Calculated properties

PBEsol gives a neutral Zn vacancy in MgZnO2 [P-4m2] (32-atom cell) a mean outward displacement of first-shell atoms from the defect site of 0.241 angstrom and a displacement d_max of the most displaced host atom of 0.245 angstrom.
PBE gives Ga8PN7 [Fm-3m] an average volume per atom of 10.8 Å^3/atom.
revPBE gives the (100) surface of rutile TiO2 [P42/mnm] (9.2 Å film) a CBM depth below vacuum of 5.16 eV. As measured, TiO2 (rutile, P42/mnm) has an electron affinity of 4 eV (single crystal, vacuum-reduced n-type, derived using Au work function 4.9 eV, Au Schottky barrier height).
LAK predicts that a sheet of ZrSnN2Cl2 (remark: doubtful: it includes the strain energy of another functional's geometry) has an E_form of -1.18 eV atom⁻¹.
r²SCAN gives the (11-20) surface plane of rhombohedral AlNaSSe [R3m, #160] (16.2-Å-thick slab) an ionization potential (IP) of 5.11 eV.
LDA predicts that Ge substituting for Al (next to 3 Ni) in NiCuAl4 [P3m1] (1 in 16) has an average DOS within approximately ±0.4 eV of the Fermi level of 0.381 states/eV per atom.
PBEsol predicts that a film with its surfaces parallel to the (100) planes of InSb (indium antimonide) (~14 Å thick, outermost Sb replaced by As) has a WF of 4.24 eV.
PBEsol gives gamma-Bi2Pt an average DOS within approximately ±0.2 eV of the Fermi level of 0.402 states/eV per atom.
r²SCAN gives cobalt replacing chromium in O3-type CrNaS2 (substitution level 1/7) a total spin magnetic moment of the cell of 18 μ_B and a maximum atom-resolved spin moment of 3.018 μ_B.
SevenNet-0 (machine-learned potential) predicts that the (001) surface of rock-salt CaSe [Fm-3m] (11.8 Å film) has a surface formation energy of 0.32 J/m².
PBE predicts that a 2D sheet of rhombohedral GeBi2Te4 [R-3m, #166] (1L) has an ionization potential (IP) of 5.16 eV.
PBE predicts that a neutral Pd vacancy in CoPd [R-3m] (32-atom cell) has an average DOS within approximately ±0.4 eV of the Fermi level of 1.290 states/eV per atom, a spin polarization near the Fermi level of -72.11 %, a total spin magnetic moment of the cell of 33.7 μ_B and a maximum atom-resolved spin moment of 1.932 μ_B.
PBE gives a neutral interstitial oxygen atom in Rh (supercell size: 27 atoms) a displacement d_max of the most displaced host atom of 0.228 angstrom.
PBEsol gives the (110) surface plane of orthorhombic TiGeSi [Fdd2, #43] (8.5-Å-thick slab) a WF of 4.27 eV.
PBE gives Ta substituting for W (next to 3 Se and 3 Te) in W2SeTe3 [P3m1] (25% Ta) (remark: doubtful) a total spin magnetic moment of the cell of 0.188 μ_B and a maximum atom-resolved spin moment of 0.068 μ_B.
WC predicts that a neutral interstitial hydrogen atom in CuAu-ordered GaP0.5As0.5 ((001) biaxial strain ε = +1%, 32-atom cell, relative to the pure elements) (remark: doubtful: it includes the strain energy of another functional's geometry) has a formation energy E_f of 1.53 eV.